crystal, case, method, remark, result
ruthenium (0001) bearing a complete H adlayer in the fcc positions, "C atom (in C4H9O; bonded to 2 H and 2 C; one of 2 alike) of reacted butanal (turned into C4H9O (with H from the slab, on Ru)), at a coverage of 0.99/nm²", r2SCAN+rVV10, other products may be lower, "distance from C to its nearest bonded H neighbour 1.09 Å; d_max(C–H) 1.10 Å; shortest C–C bond length 1.52 Å; largest bond length d(C–C) 1.53 Å; height along the surface normal, measured from the adsorbate-free slab's topmost heavy atom 3.8 Å"
(001)-oriented monoclinic HfO2 after surface hydroxylation (7.6 × 10¹⁴ OH/cm² in bridging sites), "C atom (in C8H25HfN4; bonded to 3 H and N; C-N 1.45 Å; one of 6 alike) of reacted Hf(NMe2)4 (turned into C8H25HfN4 (with H from the slab, on Hf and O)), at a coverage of 0.95/nm²", r2SCAN+rVV10, other products may be lower, "distance from C to its nearest bonded H neighbour 1.09 Å; d_max(C–H) 1.10 Å; height along the surface normal, measured from the adsorbate-free slab's topmost heavy atom 3.9 Å"